First-principles data

α-cristobalite SiO2(101) with 4.9 single silanols per nm², reaction O-WF5* + H2S → O-WF4(SH)* + HF (co-reactant's ligand exchange; following O-H* + WF6 → O-WF5* + HF; the grafted W is bonded to one O of the surface), 1.63 nm² cell
functional: HSE06-D3(BJ)//r2SCAN+rVV10
remark: r2SCAN+rVV10 missed its lab check on barriers; a higher saddle may lie on the way
forward barrier from the adsorbed state: 1.09 eV
energy of the activated complex with the isolated reactants taken as zero: 0.65 eV
reverse barrier from the adsorbed products: 0.56 eV
overall E_a (max. rise from any state to a later state, incl. desorption): 1.09 eV